Calculations on a surface Hf atom (bonded to 5 O, and to N of the adsorbate; 0.8 Å below the adsorbate-free surface's top heavy atom) beside intact adsorbed HNMe2 on clean m-HfO2(001) (coverage = 0.95/nm2) with PBEsol ΔSCF on r²SCAN+rVV10 geometries (remark: its lab check passed, but had no case like this; the surface is metastable, as it has a lower form; its calibration, in a metal, may not carry over; less sure for a transition metal in a compound) yield a core-level Hf 4f7/2 binding energy (from the vacuum level of the adsorbate-free surface, calibrated to one measured line) of 21.76 eV.